Q: What does DFT (LDA) give for GeN8Si5 in Pm, monoclinic (biaxially strained by -2.25% in the (100) plane, cell otherwise fixed)?
A: The electron effective mass is 0.83 m_e.

Q: What does RPBE give for Be3O4Zn in Amm2, orthorhombic (shear strain of +3.6% between the [001] and [010] directions)?
A: The electron effective mass is 0.46 m_e.

Task: estimate the DFT-PBE result for MgO2Zn in P3m1, trigonal (biaxial ε_∥ = +1.6%, (0001) plane).
Answer: electron effective mass 0.27 m_e

Task: estimate the r²SCAN+rVV10 result for B1 CsF (remark: doubtful).
Answer: electron effective mass 0.58 m_e